Computed values

Q: What does r2SCAN+rVV10 give for Ba2Nb5O9(001)/InN(11-20) (remark: this method failed a lab check: work of separation)?
A: The work of separation is 1.96 J/m².

Task: estimate the r2SCAN+rVV10 with HSE06 band edges result for BaSe(100) on top of monoclinic ZrO2(11-1).
Answer: valence offset (film less substrate) 2.32 eV and conduction offset (film less substrate) -0.219 eV

Q: What does r2SCAN+rVV10 give for fcc Co(100)/ZnP2(001)?
A: The shortest distance across is 2.23 Å and the interface dipole is 0.310 eV.

Q: What does r2SCAN meta-GGA give for HfB2 in contact with ZnTe(110)?
A: The interface energy is 1.97 J/m².